hexagonal BaFe2Al9 intermetallic in P6/mmm, Pt substituting for Fe (Pt_{Fe}), 1 of 4 replaced; LDA; electronic density of states near the Fermi level (within about 0.4 eV) 0.405 states/eV per atom
orthorhombic Pt2Ni3CuAl6 intermetallic in Amm2, neutral missing Al atom (v_{Al}) (next to 6 Al, 4 Ni and 4 Pt), 24-atom supercell; HSE06; electronic density of states near the Fermi level (within about 0.4 eV) 0.272 states/eV per atom
trigonal HfTaZr intermetallic in P3m1; LDA; electronic density of states near the Fermi level (within about 0.4 eV) 1.344 states/eV per atom
2H-TaSe2 in P63/mmc, Ga substituting for Ta, 1 in 8; r2SCAN+D3(BJ) (remark: doubtful: the cells may differ in a second way, such as a distortion that only some of them made, so their differences needn't come from the stated change); electronic density of states near the Fermi level (within about 0.4 eV) 0.501 states/eV per atom
tetragonal TaRuCu2 intermetallic in I4/mmm; PBEsol; electronic density of states near the Fermi level (within about 0.4 eV) 0.371 states/eV per atom
tetragonal PtCu3 intermetallic in I4/mmm; HSE12s; electronic density of states near the Fermi level (within about 0.4 eV) 0.225 states/eV per atom
cubic HfFeCoGa intermetallic in F-43m, Ir substituting for Co (Ir_{Co}), 1 of 8 replaced; r2SCAN+rVV10+SOC; electronic density of states near the Fermi level (within about 0.4 eV) 0.274 states/eV per atom
tetragonal Mg2MnAu9 intermetallic in P4/mmm, neutral Au-on-Mg antisite defect (Au_{Mg}), 24-atom supercell; r2SCAN; electronic density of states near the Fermi level (within about 0.4 eV) 0.297 states/eV per atom; spin polarization near the Fermi level -9.53 %; total magnetization of the cell 9.391 μB; largest on-site spin moment 4.494 μB